First-principles data

DFT (LDA) gives Ga₂In₂S₃Te (Cm) an effective mass of electrons of 0.12 mₑ.
DFT-PBE gives a neutral B interstitial in W (Im-3m) (32-atom cell, from the pure elements) a formation energy E_f of 2.21 eV.
DFT-PBEsol gives a neutral N vacancy (site 1 of 4) in Nb₅Hf₃N₈ (Pmm2) (32-atom cell) a mean radial displacement of the defect's first coordination shell (positive outward) of 0.010 angstrom and a largest displacement of a host atom of 0.032 angstrom.
SCAN gives Au replacing Pt in tetragonal platinum monoxide (1 in 16) (remark: doubtful) a M_tot per cell of 0.175 μB and a largest local magnetic moment (spin contribution) of 0.174 μB.
RPBE gives the (11-20) surface of ZnSiN2 (R-3m) (8.5 Å film) an E_vac − E_CBM of 3.25 eV.
DFT-PBEsol predicts that the (110) surface of TaNiSi (F-43m) (6.0 Å film) has an average nearest-neighbour interatomic distance of 2.369 angstrom, a slab thickness between the outermost nuclei of 4.132 angstrom and a closest atom–atom distance of 2.314 angstrom.
HSE06@PBE gives a (1 1 0)-oriented disilicon dinitride oxide surface (Cmc2₁) (14.2 Å film) a theoretical E_g^dir of 5.463 eV.
HSE06@PBE gives an ultrathin sheet of In₂SeS (R3m) (3 layers) a theoretical band gap of 1.48 eV.
DFT-PBE gives a (1 1 0)-oriented half-Heusler CoTaSb surface (8.4 Å film) (remark: doubtful: the gap is so narrow that the bands may be crossed or inverted) a theoretical E_g^dir of 0.091 eV.
vdW-DF-cx predicts that a neutral Cu vacancy (site 6 of 6) in Cu₆SeS₅ (P3m1) (36-atom cell, from the pure elements) (remark: doubtful: it includes the strain energy of another functional's geometry) has a formation energy E_f of 0.98 eV.
MACE-MPA-0 (machine-learned potential) predicts that S replacing P (next to 3 Al and 1 In) in CuPt-ordered AlInP₂ (1 in 14) has an energy of substitution of -0.37 eV.
DFT-PBEsol predicts that the (11-20) surface of Si2CGe (P3m1) (8.5 Å film) has an E_vac − E_CBM of 4.48 eV.
DFT-PBEsol predicts that InSc₃Ga₂N₆ (Cm) has a directionally averaged hole effective mass (harmonic mean) of 0.627 mₑ.
DFT-r2SCAN gives a (0 1 0)-oriented wolframite-type scandium orthotantalate surface (P2/c) (11.3 Å film) an average nearest-neighbour interatomic distance of 1.930 angstrom, a slab thickness between the outermost nuclei of 10.07 angstrom and a closest atom–atom distance of 1.862 angstrom.
r2SCAN+D3(BJ) predicts that BiSb₃Se₆ (Cm) has a theoretical band gap of 0.28 eV.
PBE+D3(BJ) predicts that an ultrathin sheet of WSTe (R3m) (1 layer) has an energy of cleavage of 0.67 J m-2.
DFT-HSE06 predicts that a (001) film of BaCl2 (about 9 Å thick) has a theoretical band gap of 6.46 eV.
DFT-PBE predicts that an ultrathin sheet of SnGeSe₄ has a VBM depth below vacuum of 5.81 eV.
DFT-HSE06 predicts that a (1 0 0)-oriented hafnium titanate surface (I4̄m2) (3.9 Å film) has an E_vac − E_CBM of 2.85 eV.
DFT-PBEsol gives a (1 0 0)-oriented orthorhombic iridium monosilicide surface (11.1 Å film) a γ_surf of 2.86 J m-2.
PBE+D3(BJ) gives neutral Se on the Te site (site 1 of 2) in Ga₃InTeSe₃ (P1) (32-atom cell) a theoretical largest gap near E_F of 0.391 eV and a theoretical HOMO-LUMO energy gap ΔE_HL of 0.391 eV.
DFT (LDA) gives a (0 1 0)-oriented Al₂GeSiO₇ surface (Cm) (3.9 Å film) (remark: doubtful: it includes the strain energy of another functional's geometry) a γ_surf of 2.45 J m-2.
DFT (LDA) predicts that the (10-10) surface of AuCuSb2 (P-3m1) (3.7 Å film) (remark: doubtful: it includes the strain energy of another functional's geometry) has a γ_surf of 0.49 J m-2.
r2SCAN+rVV10 gives a neutral W vacancy in CrMoW₂N₄ (P3̄m1) (32-atom cell, from the pure elements) (remark: doubtful: it includes the strain energy of another functional's geometry) a formation energy E_f of -1.05 eV.